compound & symmetry & case & theory & result \\
\hline
AlIrZn2 & I-4m2, tetragonal & - & DFT (PBEsol) & mean ρ0 × λ over crystal directions 13.46 10⁻¹⁶ Ω m²; basal-plane resistivity scaling figure of merit (ρ0λ) 11.50 10⁻¹⁶ Ω m²; out-of-plane (c-axis) ρλ product 20.38 10⁻¹⁶ Ω m²; Poisson's ratio νH in the Hill approximation 0.298; longitudinal sound speed in the polycrystalline material 5.109 km/s; polycrystalline transverse sound velocity 2.740 km/s \\
V2MoRe & F-43m, cubic & with the lattice vectors of V2MoCr & MS2 & density of states N(E) averaged over approximately EF ± 0.2 eV 0.456 states/eV per atom; mean Fermi velocity ⟨vF⟩ 6.122 10⁵ m/s \\
C4O6 & P2_1/c, monoclinic & - & HSE06+D3(BJ) & volume 11.9 Å³ per atom \\
VMo & P4/nmm & 4 + 4 superlattice & DFT (r2SCAN) & density of states N(E) averaged over approximately EF ± 0.4 eV 0.890 states/eV per atom \\